DFT results

1. Pb5S3Te2 (C2/m, No. 12): HISS+SOC calculated E_gap 0.36 eV
2. GaAl2B2N5 (R3m): LDA calculated E_gap 2.71 eV
3. FeCd2Ag (P4/mmm), +3% biaxial strain in the (001) plane: PBEsol+SOC calculated E_gap 0.00 eV
4. CsKAgF5 (Pmmm, No. 47): HSE06 (remark: doubtful: it relaxed to a cell whose proportions differ from the given one's by over 8%) calculated E_gap 1.67 eV
5. ZrAuAl (P-6m2, No. 187): r²SCAN calculated E_gap 0.00 eV
6. Rb2Ag2TiSe4 (C222, No. 21): HSE06 calculated E_gap 2.18 eV
7. TiAu2 (I4/mmm, No. 139), +2.4% uniaxial deformation along [100], cell otherwise fixed: PBEsol calculated E_gap 0.00 eV
8. Mg2AgInSe4 (I-42m, No. 121), at 3 gigapascals: HSE06 calculated E_gap 2.35 eV
9. CsKLi2S2 (P4mm, No. 99): DD-RSH-CAM calculated E_gap 4.42 eV
10. SrSn2N2 (R-3m, No. 166), using the CaSn2N2 cell parameters: rev-vdW-DF2 calculated E_gap 0.83 eV
11. AuGa5Te8 (P-42m, No. 111): ωB97X calculated E_gap 4.97 eV
12. La2InSi (Amm2, No. 38): HSE06 calculated E_gap 0.00 eV